Calculated properties

Crystal; Space group; Functional; Result
tetragonal Cr2Ga; I4/mmm, No. 139; r2SCAN meta-GGA; "density of states within about 0.2 eV of the Fermi level 0.772 states/eV per atom; mean Fermi velocity 3.061 10⁵ m/s"
tetragonal RuCo2Si3; P4/mmm, No. 123; r2SCAN meta-GGA; density of states within about 0.2 eV of the Fermi level 0.471 states/eV per atom